{"formula": "AlPSe2S2", "sg": "P1", "xc": "r2SCAN+rVV10 shifted to the HSE06 gap", "n(589 nm) at 30° from c": 2.45, "index of refraction at 47° to the a-axis for a wavelength of 589 nm": 2.53, "index of refraction at 43° to the a-axis for a wavelength of 589 nm": 2.55}
{"formula": "Y(OH)Se", "sg": "P21/m", "xc": "r2SCAN shifted to the HSE06 gap", "n(589 nm, E ⊥ ab)": 2.20, "refractive index at 589 nm for light polarized along b": 2.24, "RI at 589 nm (along a)": 2.49}
{"formula": "Cd3(TeO3)2Cl2", "sg": "C2/m", "xc": "r2SCAN+rVV10 shifted to the HSE06 gap", "refractive index at 589 nm for light polarized along b": 1.96, "index of refraction at 589 nm almost perpendicular to the ab-plane": 1.97, "index of refraction at 3° to the a-axis for a wavelength of 589 nm": 2.07}
{"formula": "ErBiCl6", "sg": "C2", "xc": "r2SCAN+rVV10 shifted to the HSE06 gap", "n(589 nm, E ⊥ ab)": 1.92, "RI at 589 nm (along a)": 1.98, "refractive index at 589 nm for light polarized along b": 1.99}
{"formula": "AlSiSe3", "sg": "P-31m", "xc": "r2SCAN+rVV10 shifted to the HSE06 gap", "ordinary index n_o at 589 nm (E ⊥ c)": 3.04, "index of refraction along c at a wavelength of 589 nm": 2.55}
{"formula": "C10H9CuN3O6PV", "sg": "P-1", "xc": "r2SCAN+rVV10 shifted to the HSE06 gap", "index of refraction at 18° to the a-axis for a wavelength of 589 nm": 1.69, "n(589 nm) at 18° from c": 1.96, "n (λ = 589 nm, E at 24° to b)": 2.08}
{"formula": "PbGa2Cl2F6", "sg": "P-3m1", "xc": "r2SCAN shifted to the HSE06 gap+SOC", "ordinary index n_o at 589 nm (E ⊥ c)": 1.56, "index of refraction along c at a wavelength of 589 nm": 1.63}
{"formula": "ZnAt2", "sg": "P42/nmc", "xc": "r2SCAN+rVV10 shifted to the HSE06 gap", "ordinary index n_o at 589 nm (E ⊥ c)": 2.53, "index of refraction along c at a wavelength of 589 nm": 2.51}
{"formula": "NiMn(SeO4)2", "sg": "P-3m1", "xc": "r2SCAN+U shifted to the HSE06 gap", "ordinary index n_o at 589 nm (E ⊥ c)": 1.86, "index of refraction along c at a wavelength of 589 nm": 1.84}
{"formula": "ordered Cs0.5Na0.5H", "sg": "P4/nmm", "xc": "r2SCAN shifted to the HSE06 gap", "ordinary index n_o at 589 nm (E ⊥ c)": 1.73, "index of refraction along c at a wavelength of 589 nm": 1.75}
{"formula": "UOICl", "sg": "R3m", "xc": "r2SCAN+rVV10 shifted to the HSE06 gap", "ordinary index n_o at 589 nm (E ⊥ c)": 2.83, "index of refraction along c at a wavelength of 589 nm": 2.40}
{"formula": "YPoI", "sg": "Pmmn", "xc": "r2SCAN shifted to the HSE06 gap+SOC", "RI at 589 nm (along a)": 3.47, "refractive index at 589 nm for light polarized along b": 4.04, "index of refraction along c at a wavelength of 589 nm": 2.86}
{"formula": "Ba2Cu2ThTe5", "sg": "C2/m", "xc": "r2SCAN+rVV10 shifted to the HSE06 gap", "refractive index at 589 nm nearly normal to the bc plane": 3.22, "refractive index at 589 nm for light polarized along b": 3.55, "n(589 nm) at 9° from c": 3.69}
{"formula": "ordered W0.75Mo0.25SeS", "sg": "P3m1", "xc": "r2SCAN+rVV10 shifted to the HSE06 gap", "ordinary index n_o at 589 nm (E ⊥ c)": 4.80, "index of refraction along c at a wavelength of 589 nm": 3.20}
{"formula": "Na3ErV2O8", "sg": "P21/c", "xc": "r2SCAN shifted to the HSE06 gap", "index of refraction at 46° to the a-axis for a wavelength of 589 nm": 1.89, "refractive index at 589 nm for light polarized along b": 1.90, "n(589 nm) at 11° from c": 1.91}
{"formula": "KLiCrCl6", "sg": "C2", "xc": "r2SCAN+U+rVV10 shifted to the HSE06 gap", "refractive index at 589 nm for light polarized along b": 0.91, "index of refraction at 8° to the a-axis for a wavelength of 589 nm": 1.57, "index of refraction at 589 nm almost perpendicular to the ab-plane": 2.17}